First-principles data

Calculations on Y4Ru2Zn [R-3m] with r²SCAN yield a ratio of absorption cross-section to particle volume for a small sphere suspended in water at wavelengths of 400 to 700 nm of 18 μm²/μm³ and a ratio of absorption cross-section to particle volume for a small sphere suspended in water at wavelengths of 700 to 1350 nm of 5.7 μm²/μm³.
Calculations on SrCaRh₂Zn [Imm2, orthorhombic] with r²SCAN yield a ratio of absorption cross-section to particle volume for a small sphere suspended in water at wavelengths of 400 to 700 nm of 19 μm²/μm³ and a ratio of absorption cross-section to particle volume for a small sphere suspended in water at wavelengths of 700 to 1350 nm of 6.7 μm²/μm³.